r2SCAN+rVV10 gives the monoclinic polymorph of HfO₂ (space group P21/c) (clamped to the polar phase's (011) plane at -1% biaxial strain, in its own lowest orientation) (remark: not checked against measurements) a relative energy (polar Pca2_1 film = 0) of 14.0 meV per formula unit.

DFT-LDA predicts that antipolar orthorhombic Pbca ZrO₂ with a magnesium cation fraction of 3.12% and a compensating oxygen-vacancy concentration of 1.56% of O sites (clamped to the polar phase's (111) plane at +3% biaxial strain, in its own lowest orientation, one quasi-random Zr31MgO63 cell) (remark: not checked against measurements; the polar phase is strongly distorted) has a relative energy (polar Pca2_1 film = 0) of 11.5 meV per formula unit.

r2SCAN+rVV10 predicts that the tetragonal (P42/nmc) phase of ZrO₂ doped with Al on 6.25% of cation sites, with 1.56% of the O sites vacant for charge compensation (clamped to the polar phase's (111) plane at +2% biaxial strain, in its own lowest orientation, one quasi-random Zr30Al2O63 cell) (remark: this method missed its lab check; the polar phase is strongly distorted; the tetragonal cell is distorted, and is tetragonal only on average) has a relative energy (polar Pca2_1 film = 0) of -0.2 meV per formula unit.

DFT-LDA predicts that Y-substituted m-phase Hf₀.₅Zr₀.₅O₂ (P21/c) with an Y cation fraction of 6.25% and a compensating O-vacancy fraction of 1.56% (clamped to the polar phase's (001) plane at -1% biaxial strain, in its own lowest orientation, one quasi-random Hf15Zr15Y2O63 cell) (remark: not checked against measurements) has a relative energy (polar Pca2_1 film = 0) of -18.8 meV per formula unit.

DFT (PBEsol) predicts that antipolar orthorhombic Pbca Hf₀.₅Zr₀.₅O₂ with a calcium cation fraction of 3.12% and a compensating oxygen-vacancy concentration of 1.56% of O sites (clamped to the polar phase's (111) plane at +1% biaxial strain, in its own lowest orientation, one quasi-random Zr16Hf15CaO63 cell) (remark: not checked against measurements) has a relative energy (polar Pca2_1 film = 0) of -6.9 meV per formula unit.

DFT-LDA predicts that tetragonal (P42/nmc) ZrO2 with Ca on 3.12% of the cation sites and compensating vacancies on 1.56% of the O sites (clamped to the polar phase's (001) plane at +1% biaxial strain, in its own lowest orientation, one quasi-random Zr31CaO63 cell) (remark: the same calculation in r2SCAN+rVV10 missed its lab check) has a relative energy (polar Pca2_1 film = 0) of 20.2 meV per formula unit.

r2SCAN+rVV10 gives the tetragonal (P42/nmc) phase of HfO₂ doped with Mg on 3.12% of cation sites, with 1.56% of the O sites vacant for charge compensation (clamped to the polar phase's (111) plane at -1% biaxial strain, in its own lowest orientation, one quasi-random Hf31MgO63 cell) (remark: this method missed its lab check; the tetragonal cell is distorted, and is tetragonal only on average) a relative energy (polar Pca2_1 film = 0) of 50.0 meV per formula unit.

HSE06 on r2SCAN+rVV10 geometries predicts that polar o-HfO₂ with 3.12% of the cations replaced by Ba and 1.56% of the O sites left vacant as compensation (clamped to the polar phase's (111) plane at -3% biaxial strain, in its own lowest orientation, one quasi-random Hf31BaO63 cell) (remark: not checked against measurements) has a relative energy (polar Pca2_1 film = 0) of 0.0 meV per formula unit.

DFT (PBEsol) predicts that polar o-Hf₀.₅Zr₀.₅O₂ with 6.25% of the cations replaced by Ga and 1.56% of the O sites left vacant as compensation (clamped to the polar phase's (111) plane at +2% biaxial strain, in its own lowest orientation, one quasi-random Hf15Zr15Ga2O63 cell) (remark: not checked against measurements) has a relative energy (polar Pca2_1 film = 0) of 0.0 meV per formula unit.

r2SCAN+rVV10 gives ZrO₂ in the tetragonal P42/nmc phase (clamped to the polar phase's (001) plane at -1% biaxial strain, in its own lowest orientation) (remark: this method missed its lab check) a relative energy (polar Pca2_1 film = 0) of 26.1 meV per formula unit.

r2SCAN meta-GGA predicts that polar o-HfO₂ with 3.12% of the cations replaced by Ca and 1.56% of the O sites left vacant as compensation (clamped to the polar phase's (111) plane at +2% biaxial strain, in its own lowest orientation, one quasi-random Hf31CaO63 cell) (remark: not checked against measurements) has a relative energy (polar Pca2_1 film = 0) of 0.0 meV per formula unit.

HSE06 on r2SCAN+rVV10 geometries predicts that the tetragonal (P42/nmc) phase of ZrO₂ doped with Sc on 6.25% of cation sites, with 1.56% of the O sites vacant for charge compensation (clamped to the polar phase's (111) plane at 0% biaxial strain, in its own lowest orientation, one quasi-random Zr30Sc2O63 cell) (remark: the same calculation in r2SCAN+rVV10 missed its lab check) has a relative energy (polar Pca2_1 film = 0) of 18.3 meV per formula unit.

r2SCAN meta-GGA gives Hf₀.₅Zr₀.₅O₂, o-phase, Pbca, antipolar (clamped to the polar phase's (001) plane at +1% biaxial strain, in its own lowest orientation, one quasi-random Hf16Zr16O64 cell) (remark: not checked against measurements) a relative energy (polar Pca2_1 film = 0) of -14.1 meV per formula unit.

HSE06 on r2SCAN+rVV10 geometries gives non-polar orthorhombic (Pbcn) HfO2 with Si on 6.25% of the cation sites (clamped to the polar phase's (001) plane at 0% biaxial strain, in its own lowest orientation, one quasi-random Hf30Si2O64 cell) (remark: not checked against measurements) a relative energy (polar Pca2_1 film = 0) of 14.0 meV per formula unit.

r2SCAN meta-GGA gives Pca2₁ ZrO₂ with 6.25% Ti on the cation sites (clamped to the polar phase's (001) plane at -3% biaxial strain, in its own lowest orientation, one quasi-random Zr30Ti2O64 cell) (remark: not checked against measurements) a relative energy (polar Pca2_1 film = 0) of -53.1 meV per formula unit.

r2SCAN+rVV10 gives Hf₀.₅Zr₀.₅O₂ in the orthorhombic Pbcn structure with 6.25% Ti substitution on the cation sublattice (clamped to the polar phase's (001) plane at -3% biaxial strain, in its own lowest orientation, one quasi-random Hf15Zr15Ti2O64 cell) (remark: not checked against measurements) a relative energy (polar Pca2_1 film = 0) of -6.0 meV per formula unit.

HSE06 on r2SCAN+rVV10 geometries predicts that monoclinic (P21/c) HfO2 with Ce on 6.25% of the cation sites (clamped to the polar phase's (111) plane at +3% biaxial strain, in its own lowest orientation, one quasi-random Hf30Ce2O64 cell) (remark: not checked against measurements) has a relative energy (polar Pca2_1 film = 0) of -36.4 meV per formula unit.

HSE06 on r2SCAN+rVV10 geometries predicts that polar o-Hf₀.₅Zr₀.₅O₂ with 6.25% of the cations replaced by Gd and 1.56% of the O sites left vacant as compensation (clamped to the polar phase's (001) plane at -2% biaxial strain, in its own lowest orientation, one quasi-random Hf15Zr15Gd2O63 cell) (remark: not checked against measurements) has a relative energy (polar Pca2_1 film = 0) of -27.4 meV per formula unit.

DFT-LDA predicts that antipolar orthorhombic Pbca Hf₀.₅Zr₀.₅O₂ with a lanthanum cation fraction of 6.25% and a compensating oxygen-vacancy concentration of 1.56% of O sites (clamped to the polar phase's (001) plane at 0% biaxial strain, in its own lowest orientation, one quasi-random Hf15Zr15La2O63 cell) (remark: not checked against measurements) has a relative energy (polar Pca2_1 film = 0) of -8.4 meV per formula unit.

HSE06 on r2SCAN+rVV10 geometries gives polar orthorhombic (Pca21) Hf0.5Zr0.5O2 with Sc on 6.25% of the cation sites and compensating vacancies on 1.56% of the O sites (clamped to the polar phase's (001) plane at -3% biaxial strain, in its own lowest orientation, one quasi-random Hf15Zr15Sc2O63 cell) (remark: not checked against measurements) a relative energy (polar Pca2_1 film = 0) of -64.7 meV per formula unit.

r2SCAN meta-GGA predicts that the tetragonal (P42/nmc) phase of Hf₀.₅Zr₀.₅O₂ doped with Al on 6.25% of cation sites, with 1.56% of the O sites vacant for charge compensation (clamped to the polar phase's (001) plane at -3% biaxial strain, in its own lowest orientation, one quasi-random Hf15Zr15Al2O63 cell) (remark: the same calculation in r2SCAN+rVV10 missed its lab check; the tetragonal cell is distorted, and is tetragonal only on average) has a relative energy (polar Pca2_1 film = 0) of -22.7 meV per formula unit.

HSE06 on r2SCAN+rVV10 geometries gives Pca2₁ HfO₂ with 6.25% Ti on the cation sites (clamped to the polar phase's (111) plane at +3% biaxial strain, in its own lowest orientation, one quasi-random Hf30Ti2O64 cell) (remark: not checked against measurements) a relative energy (polar Pca2_1 film = 0) of 0.0 meV per formula unit.